{"compound": "the reaction W((CH3)3CN)* + O* → W(CH3C(CH2)(CH3)N)* + OH* on W(110)", "method": "r²SCAN+rVV10//rev-vdW-DF2", "remark": "this method puts whole depositions too far uphill; a bond is so stretched that an adsorbate may be little more than its pieces; a ligand is bound by another atom than usual", "reaction energy for separately adsorbed reactants and products [eV]": 1.11}
{"compound": "β-Si3N4(0001) surface terminated with 6.0 OH nm⁻² and 6.0 NH nm⁻²", "system": "reaction O-H* + Hf(MeCp)2Me(OMe) → O-Hf(MeCp)2Me* + MeOH (Hf(MeCp)2Me(OMe) = methoxo(methyl)bis(methylcyclopentadienyl)hafnium), slab cell with a surface area of 1.50 nm²", "method": "HSE06-D3(BJ)//r²SCAN+rVV10", "remark": "not checked against measurements; the slab has a lower form", "adsorbed-product state energy with respect to the isolated reactants [eV]": -0.71, "overall reaction energy, separated reactants to separated products [eV]": -0.67, "overall energy change from isolated reactants to isolated products (with annealing of the surface) [eV]": -0.79, "byproduct desorption energy, E_des [eV]": 0.04}
{"compound": "adsorbed Ni atom on Al/Ni-terminated NiAl(211) (CsCl type)", "system": "ideal, unreconstructed surface", "method": "PBEsol + transition-state theory with r²SCAN vibrations", "remark": "the same calculation in r2SCAN missed its lab check on pure metals' adatoms; its lowest form is Ni on Al's site plus Al adatom", "log10 of the single-defect diffusivity transverse to [01-1] in cm² s⁻¹ at 300 °C": -9.8, "log10 of the surface-layer thickness–diffusivity product for mass transport (δD, cm^3 s^-1), 100 °C, across [01-1], at exact stoichiometry": -28.7, "log10 of the surface-layer thickness–diffusivity product for mass transport (δD, cm^3 s^-1), 300 °C, across [01-1], at exact stoichiometry": -22.1, "log10 of the surface-layer thickness–diffusivity product for mass transport (δD, cm^3 s^-1), 400 °C, across [01-1], at exact stoichiometry": -20.3}
{"compound": "monolayer HfS2 on monolayer ZrS2 in antiparallel AbC AcB stacking", "system": "sites labeled bottom to top, uppercase for anions and lowercase for cations, strained to the same lattice parameter", "method": "rev-vdW-DF2", "remark": "not checked against measurements; sensitive to the choice of valence shells", "interlayer distance between facing atomic planes [Å]": 2.997}
{"compound": "oxygen vacancy near the SiO2/Si(111) interface", "system": "in a-SiO2 2.5 Å from interface 2, at a site bound to 2 Si, Fermi energy at the Si valence-band edge, against the isolated O2 molecule", "method": "r2SCAN", "remark": "one site in one model; a lower state of another sort isn't counted; not checked against measurements", "formation energy of the +1 charge state [eV]": 7.80}
{"compound": "amorphous In-Ga-Zn-O (In:Ga:Zn = 1:3:2)", "system": "O atom (bonded to 1 Ga and 3 Zn; to 1 In, 1 Ga and 2 Zn without the defect; 2.20 Å from the defect) at an O vacancy (charge +2; the missing O was bonded to 1 In, 1 Ga and 1 Zn; nearest metals Zn at 1.7 Å, Ga at 2.0 Å, In at 2.3 Å, Ga at 2.6 Å and Ga at 2.8 Å)", "method": "r2SCAN", "remark": "such values missed their lab check; a learned potential made the glass", "¹⁷O quadrupole coupling constant (C_Q) [MHz]": 2.97, "asymmetry η_Q of the quadrupole coupling tensor": 0.81}
{"compound": "H_i near the a-Al2O3/a-InGa3Zn2O8 interface", "system": "z = 2.4 Å into a-Al2O3 (z = 0 at interface 2), nearest bonded atoms 1 O at q = +1 and 2 Al at q = -1", "method": "TASK", "remark": "one site in one model; a metastable level in HSE06; the same calculation in HSE06 missed its lab check", "defect level (0/-1) above E_V of a-InGa3Zn2O8 [eV]": 1.40}
{"compound": "0.25 ML O(hcp)/Ru(0001) in the (2×2) phase", "system": "reaction SiMe3(NMe2) → SiMe3* + NMe2* (dissociative adsorption), lateral cell area of 1.01 nm²", "method": "r²SCAN+rVV10", "remark": "not checked against measurements", "pre-reaction adsorption energy, negative when bound [eV]": -1.21, "energy of reaction, from isolated reactants to product [eV]": -1.85, "energy of the product at the best site found, relative to the separated reactants [eV]": -2.12}
{"compound": "PO adsorbed on Co(0001)", "method": "rev-vdW-DF2", "net charge of the adsorbed species by Bader analysis [e]": -0.22, "work-function difference between the surface with and without the adsorbate, one adsorbate per 0.85 nm² [eV]": 0.80, "maximum harmonic vibrational wavenumber of the adsorbate [cm-1]": 1193}
{"compound": "parallel bilayer of SnS2 on HfS2 with its upper layer shifted 7/12 of the cell's long diagonal from AbC CaB stacking", "system": "sites lettered from the bottom, anions in capitals, strained to a common lattice, AbC AbC is at 1/3", "method": "r²SCAN+rVV10", "remark": "not checked against measurements", "E − E(AbC AbC) [meV per unit cell]": 16.69, "interlayer distance between facing atomic planes [Å]": 3.171, "potential step (top vacuum minus bottom vacuum) [mV]": -27.1}
{"compound": "vapor-phase ligand metathesis of WCl5 with Zn(C2H5)2 giving W(C2H5)Cl4 and Zn(C2H5)Cl", "method": "r²SCAN-D4//ωB97X-D3(BJ)", "remark": "not checked against measurements; strong spin-orbit coupling is left out", "ΔH_r(T = 298 K) [kJ/mol]": -79.6}
{"compound": "a-MoO3 with 4.1 OH/nm² (Mo native oxide model)", "system": "reaction HfCl4 → HfCl3* + Cl*, slab cell with a surface area of 1.46 nm²", "method": "HSE06-D3(BJ)//r²SCAN+rVV10", "remark": "not checked against measurements; one patch of a glass that a learned potential made", "adsorbed-product state energy with respect to the isolated reactants [eV]": -1.01}
{"compound": "Cu3Al", "space_group": "Pmmn", "system": "interstitial Al, with the a axis shorter than b", "method": "r²SCAN + dilute-defect thermodynamics", "remark": "not checked against measurements; a host atom left its site as it relaxed; may not be converged with the cell's size; may depend on the cell's size", "E_f,eff (low T, stoichiometric composition) [eV]": 3.63}
{"compound": "amorphous SiO2 with 4.1 OH/nm²", "system": "H2O adsorbed on a full inhibitor layer of (dimethylamino)trimethylsilane (bound by SiMe3(NMe2) + H* → SiC3H9* + C2H7N; 2.8 per nm²), slab cell with a surface area of 1.45 nm²", "method": "optB88-vdW//r²SCAN+rVV10", "remark": "r2SCAN+rVV10 missed its lab check on layers' densities and losses; one patch of a glass that a learned potential made; the slab has a lower form", "molecular adsorption energy, E(surface + molecule) − E(surface) − E(molecule) [eV]": -0.57}
{"compound": "AlF3 adsorbed on the Al/Rh-terminated RhAl(110) surface", "method": "optB88-vdW//rev-vdW-DF2", "remark": "the same calculation in rev-vdW-DF2 missed its lab check on binding energies", "free energy of adsorption with harmonic vibrational contributions at 200 °C and 10 Pa [eV]": -0.82, "free energy of adsorption with harmonic vibrational contributions at 300 °C and 10 Pa [eV]": -0.56, "free energy of adsorption with harmonic vibrational contributions at 400 °C and 10 Pa [eV]": -0.31}
{"compound": "amorphous InGaZnO4 cooled from the melt at 270 K/ps", "system": "O atom (bonded to 1 In and 3 Zn; 3.70 Å from the defect) at an O vacancy holding one H (charge -1; as H on metal; the missing O was bonded to 2 In and 1 Ga; nearest metals Zn at 1.7 Å, In at 2.0 Å, In at 2.5 Å, Zn at 3.0 Å and Ga at 3.5 Å)", "method": "HSE06 on r²SCAN geometries", "remark": "such values missed their lab check; a learned potential made the glass; it may ionize in a larger cell; metals trap two of the electrons, and in HSE06 such forms are almost never as stable as charge +1", "¹⁷O quadrupole coupling constant (C_Q) [MHz]": 2.61}
{"compound": "the gas-phase dissociative ionization e⁻ + BMe(NH2)2 → BMe(NH2)⁺ + NH2 + 2 e⁻", "method": "ωB97M-V//ωB97X-D3(BJ)", "remark": "not checked against measurements", "thermochemical threshold at 0 K [eV]": 11.44}
{"compound": "gas-phase reaction Sb(OiPr)3 → Sb(OiPr)2 + OiPr", "method": "ωB97M(2)//PBE0-D3(BJ)", "remark": "not checked against measurements", "bond dissociation energy at 298 K (as an enthalpy) [kJ/mol]": 333.7}
{"compound": "the gas-phase dissociative ionization e⁻ + GeF4(py) → GeF4 + pyridine⁺ + 2 e⁻", "system": "py: pyridine", "method": "PBE0-D3(BJ)//ωB97X-D3(BJ)", "remark": "not checked against measurements", "thermochemical threshold at 0 K [eV]": 9.75}
{"compound": "the gas-phase dissociation SeHMe → SeMe + H", "method": "r²SCAN-D4//ωB97X-D3(BJ)", "remark": "not checked against measurements", "dissociation energy at 0 K [eV]": 3.12}
{"compound": "the gas-phase dissociative electron attachment e⁻ + (CF3CO)2O → CF3C(O)OCO + CF3⁻", "system": "parent molecule: trifluoroacetic anhydride", "method": "ωB97M-V//ωB97X-D3(BJ)", "remark": "not checked against measurements", "thermochemical threshold at 0 K [eV]": 2.00}
{"compound": "cleavage of the CHF2CF2O–CF3CH2 bond in gas-phase CF3CH2OCF2CHF2", "system": "parent molecule: 1,1,2,2-tetrafluoroethyl 2,2,2-trifluoroethyl ether", "method": "r²SCAN-D4//ωB97X-D3(BJ)", "remark": "not checked against measurements", "dissociation energy at 0 K [eV]": 3.50}
{"compound": "gaseous SiI3N(C(CH3)(NCH3))(CH3)", "method": "PBE0-D3(BJ)", "d_max(Si-I) [Å]": 2.55}
{"compound": "otherwise clean Si0.5Ge0.5(001)-2×1", "system": "reaction Cl* + H* → HCl(g) (recombinative desorption) at neighbouring atoms of two dimers in one row (Si-Cl and Si-H), 2.46 nm² cell", "method": "r²SCAN+rVV10", "remark": "this method missed its lab check on barriers; no saddle was found; one random arrangement of the alloy", "activation energy [eV]": 2.68}